DFT results

NiAl/6H-SiC(0001) by r²SCAN -> specific interfacial energy 2.11 J m⁻²